PBEsol on HSE06 geometries gives substitutional W on the Ga site in monoclinic gallia (charge +2, spin 1/2, on the Ga site with 6 O at a mean 2.00 Å, about Cs symmetry, nucleus: Ga with 4 O at 1.82 to 1.91 Å, 3.51 Å from the atom with the most spin, mean of 2 alike) a quadrupole coupling eQVzz/h of ⁶⁹Ga of 24.4 MHz and a net spin on the atom (in its Voronoi cell) of 0.001 electrons.

DD-PBE0 on HSE06 geometries predicts that an Al–vacancy defect pair (Al_Ga–Vac_Ga) in α-gallium(III) nitride (charge -1, spin 1, about C1 symmetry, nucleus: Ga with 4 N at 1.92 to 1.95 Å, 1.93 Å from the atom with the most spin) has a quadrupole coupling eQVzz/h of ⁶⁹Ga of -13.5 MHz and a net spin on the atom (in its Voronoi cell) of -0.003 electrons.

r2SCAN on HSE06 geometries gives a Si–vacancy defect pair (Si_Ga–Vac_Zn) in InGaZnO4 (indium gallium zinc oxide) (P2/m) (Ga and Zn ordered in rows, charge 0, spin 1/2, about C1 symmetry, nucleus: Ga with 5 O at 1.87 to 2.18 Å, 1.89 Å from the atom with the most spin) (remark: this charge is never the stable one) a quadrupole coupling eQVzz/h of ⁶⁹Ga of -10.2 MHz and a net spin on the atom (in its Voronoi cell) of -0.009 electrons.